DFT results

At the r²SCAN level, Rh3BSb in P63/mmc shows an incompressibility of 200 GPa.